crystal, space group, functional, remark, alloy formation enthalpy from the R3̄c parent compounds Ni₂O₃ and Co₂O₃ [meV/atom]
CoNi₃O₆, #146, PBEsol, doubtful: it includes the strain energy of another functional's geometry, 2.289